hexagonal ZrB$_2$ (zirconium boride) (space group P6/mmm, No. 191), diffusion of interstitial platinum; optB86b-vdW on r2SCAN geometries (remark: not checked against measurements; may not be converged with the cell's size; a lower path may be missing); solution energy at the highest saddle (against bulk Pt): 11.56 eV